{"formula": "isolated slab with 2 metal-atom layers built from bulk P21/c HfO₂ in the (111) orientation", "case": "O → 2 F substitution, 4 per 49 Å² on each side", "xc": "r2SCAN+rVV10", "remark": "the same calculation in HSE06 missed its lab check; it may have no barrier to the lower form; only metastable; the k-mesh can miss a band edge", "ionisation energy from the bulk band edge (mean of both faces) [eV]": 10.15}
{"formula": "a free-standing (111) film of 2 cation layers cut from polar orthorhombic (Pca21) ZrO2", "case": "polar axis c, with 1 × (F⁻ added on the positive face and O replaced by F on the negative face) per 46 Å² cell", "xc": "r2SCAN+rVV10", "remark": "not checked against measurements; the k-mesh can miss a band edge", "ionisation energy EI on the P+ side [eV]": 7.58, "ionization energy of the negative polar surface [eV]": 7.02, "E_vac − E_CBM at the positive polar face [eV]": 3.35, "electron affinity of the negative polar surface [eV]": 2.79, "theoretical energy gap (counting any surface states) [eV]": 4.23}
{"formula": "a free-standing (111) film of 3 cation layers cut from polar orthorhombic (Pca21) Hf0.5Zr0.5O2", "case": "polar axis c, Hf and Zr in alternate planes, 1×2 cell, with 1 × (O²⁻ added on the positive face and O²⁻ taken off on the negative face) per 91 Å² cell", "xc": "HSE06 on r2SCAN+rVV10 geometries", "remark": "this method missed its lab check; the k-mesh can miss a band edge", "ionization energy (IE) from the bulk VBM at the face with positive polarization charge [eV]": 8.05, "ionization energy from the bulk VBM at the negative polar surface [eV]": 7.86}